Calculated properties

bare W(110), thiophene adsorbed, 1.13 nm² cell by transition-state theory on optB88-vdW//r²SCAN+rVV10 (remark: not checked against measurements) => Arrhenius activation energy Ea,des for desorption of the intact molecule, T = 250 °C 2.51 eV, decadic logarithm of the molecular desorption rate constant in s⁻¹ at 150 °C -11.7, decadic logarithm of the molecular desorption rate constant in s⁻¹ at 250 °C -6.0, decadic logarithm of the molecular desorption rate constant in s⁻¹ at 350 °C -2.1, decadic logarithm of the molecular desorption rate constant in s⁻¹ at 450 °C 0.6
OH-terminated amorphous SiO2 (4.1 OH nm⁻²), (cyclopentadienyl)tris(dimethylamido)hafnium adsorbed on a full inhibitor layer of trimethoxy(propyl)silane (bound by Si(nPr)(OMe)3 + H* → SiC5H13O2* + CH4O; 2.8 per nm²), less one molecule per cell,, 1.45 nm² supercell by transition-state theory on rev-vdW-DF2//r²SCAN+rVV10 (remark: not checked against measurements; one patch of a glass that a learned potential made; the adsorbed precursor has a lower state, perhaps behind a barrier; the slab has a lower form; with estimated vibrations) => Arrhenius activation energy Ea,des for desorption of the intact molecule, T = 250 °C 0.74 eV, decadic logarithm of the molecular desorption rate constant in s⁻¹ at 150 °C 10.3, decadic logarithm of the molecular desorption rate constant in s⁻¹ at 250 °C 12.0
OH-terminated amorphous Al2O3 (7.2 OH nm⁻²), MoCl5 adsorbed on a full inhibitor layer of methanethiol (bound by MeSH + OH* → CH3S* + H2O; 4.5 per nm²), 1.11 nm² supercell by transition-state theory on HSE06-D3(BJ)//r²SCAN+rVV10 (remark: not checked against measurements; one patch of a glass that a learned potential made; the slab has a lower form; with estimated vibrations) => Arrhenius activation energy Ea,des for desorption of the intact molecule, T = 400 °C 1.57 eV, decadic logarithm of the molecular desorption rate constant in s⁻¹ at 250 °C 4.3, decadic logarithm of the molecular desorption rate constant in s⁻¹ at 400 °C 7.6, decadic logarithm of the molecular desorption rate constant in s⁻¹ at 550 °C 9.8
clean copper (111) surface, bis(ethylcyclopentadienyl)ruthenium adsorbed on a full inhibitor layer of hexanethiol (bound by HexSH → C6H13S* + ½ H2; 6.1 per nm²), less one molecule per cell,, 1.48 nm² supercell by transition-state theory on optB88-vdW//r²SCAN+rVV10 (remark: not checked against measurements; with estimated vibrations) => Arrhenius activation energy Ea,des for desorption of the intact molecule, T = 250 °C 0.74 eV, decadic logarithm of the molecular desorption rate constant in s⁻¹ at 150 °C 9.4, decadic logarithm of the molecular desorption rate constant in s⁻¹ at 250 °C 11.1, decadic logarithm of the molecular desorption rate constant in s⁻¹ at 350 °C 12.2
OH-terminated amorphous HfO2 (6.7 OH nm⁻²), (cyclopentadienyl)tris(dimethylamido)hafnium adsorbed, 1.19 nm² supercell by transition-state theory on rev-vdW-DF2//r²SCAN+rVV10 (remark: not checked against measurements; includes a rearrangement of the surface; one patch of a glass that a learned potential made) => Arrhenius activation energy Ea,des for desorption of the intact molecule, T = 250 °C 1.32 eV, decadic logarithm of the molecular desorption rate constant in s⁻¹ at 150 °C 7.8, decadic logarithm of the molecular desorption rate constant in s⁻¹ at 250 °C 10.8, decadic logarithm of the molecular desorption rate constant in s⁻¹ at 350 °C 12.9
clean molybdenum (110) surface, MoOCl4 adsorbed on a full inhibitor layer of bis(dimethylamino)dimethylsilane (bound by SiMe2(NMe2)2 → SiC6H17N2* + ½ H2; 2.0 per nm²), 1.54 nm² supercell by transition-state theory on optB88-vdW//r²SCAN+rVV10 (remark: not checked against measurements; the adsorbed precursor is ionized, so this holds only at about one per cell; with estimated vibrations) => Arrhenius activation energy Ea,des for desorption of the intact molecule, T = 400 °C 2.65 eV, decadic logarithm of the molecular desorption rate constant in s⁻¹ at 250 °C -9.0, decadic logarithm of the molecular desorption rate constant in s⁻¹ at 400 °C -3.3, decadic logarithm of the molecular desorption rate constant in s⁻¹ at 550 °C 0.3
pristine TiN(100), bis(ethylbenzene)molybdenum adsorbed on a full inhibitor layer of ethanol (bound by EtOH → C2H5O* + ½ H2; 6.7 per nm²), less one molecule per cell,, 1.78 nm² supercell by transition-state theory on rev-vdW-DF2//r²SCAN+rVV10 (remark: not checked against measurements; with estimated vibrations) => Arrhenius activation energy Ea,des for desorption of the intact molecule, T = 250 °C 0.62 eV, decadic logarithm of the molecular desorption rate constant in s⁻¹ at 150 °C 11.0, decadic logarithm of the molecular desorption rate constant in s⁻¹ at 250 °C 12.5
a-Si3N4 with 4.3 NH2/nm² and 4.3 NH/nm², (cyclopentadienyl)tris(dimethylamido)hafnium adsorbed on a full inhibitor layer of butanoic acid (bound by nPrCOOH + NH2* → C4H7O2* + NH3; 4.3 per nm²), 1.16 nm² supercell by transition-state theory on ωB97M-V//r²SCAN+rVV10 (remark: not checked against measurements; one patch of a glass that a learned potential made; the slab has a lower form; with estimated vibrations) => Arrhenius activation energy Ea,des for desorption of the intact molecule, T = 250 °C 0.91 eV, decadic logarithm of the molecular desorption rate constant in s⁻¹ at 150 °C 8.3, decadic logarithm of the molecular desorption rate constant in s⁻¹ at 250 °C 10.4, decadic logarithm of the molecular desorption rate constant in s⁻¹ at 350 °C 11.8
Ru(0001) precovered with one monolayer of H in threefold fcc hollows, butanethiol adsorbed, 1.01 nm² supercell by transition-state theory on r²SCAN+rVV10 (remark: not checked against measurements) => Arrhenius activation energy Ea,des for desorption of the intact molecule, T = 250 °C 0.55 eV, log10 A (s⁻¹), molecular desorption, 250 °C 16.9, decadic logarithm of the molecular desorption rate constant in s⁻¹ at 150 °C 10.3, decadic logarithm of the molecular desorption rate constant in s⁻¹ at 250 °C 11.6, decadic logarithm of the molecular desorption rate constant in s⁻¹ at 350 °C 12.4, decadic logarithm of the molecular desorption rate constant in s⁻¹ at 450 °C 13.0
amorphous MoO3 with 4.1 OH per nm² (a model of molybdenum's native oxide), tetrakis(dimethylamido)hafnium adsorbed on a full inhibitor layer of (dimethylamino)trimethylsilane (bound by SiMe3(NMe2) + H* → SiC3H9* + C2H7N; 2.7 per nm²), less one molecule per cell,, 1.46 nm² cell by transition-state theory on r²SCAN+rVV10 (remark: not checked against measurements; one patch of a glass that a learned potential made; with estimated vibrations) => Arrhenius activation energy Ea,des for desorption of the intact molecule, T = 250 °C 1.43 eV, log10 A (s⁻¹), molecular desorption, 250 °C 20.0, decadic logarithm of the molecular desorption rate constant in s⁻¹ at 150 °C 2.9, decadic logarithm of the molecular desorption rate constant in s⁻¹ at 250 °C 6.2, decadic logarithm of the molecular desorption rate constant in s⁻¹ at 350 °C 8.4
OH-terminated amorphous InGaZnO4 (6.9 OH nm⁻²), (dimethylamino)trimethylsilane adsorbed, 1.16 nm² supercell by transition-state theory on rev-vdW-DF2//r²SCAN+rVV10 (remark: not checked against measurements; one patch of a glass that a learned potential made; the slab has a lower form) => Arrhenius activation energy Ea,des for desorption of the intact molecule, T = 250 °C 0.79 eV, decadic logarithm of the molecular desorption rate constant in s⁻¹ at 150 °C 9.8, decadic logarithm of the molecular desorption rate constant in s⁻¹ at 250 °C 11.7, decadic logarithm of the molecular desorption rate constant in s⁻¹ at 350 °C 12.9
clean TiSi2(001) with the C54 structure, tetrakis(dimethylamido)hafnium adsorbed on a full inhibitor layer of pyridine (bound by pyridine → C5H4N* + H*; 3.8 per nm²), 1.57 nm² supercell by transition-state theory on optB88-vdW//r²SCAN+rVV10 (remark: not checked against measurements; the slab has a lower form; with estimated vibrations) => Arrhenius activation energy Ea,des for desorption of the intact molecule, T = 250 °C 0.81 eV, decadic logarithm of the molecular desorption rate constant in s⁻¹ at 150 °C 9.4, decadic logarithm of the molecular desorption rate constant in s⁻¹ at 250 °C 11.3, decadic logarithm of the molecular desorption rate constant in s⁻¹ at 350 °C 12.5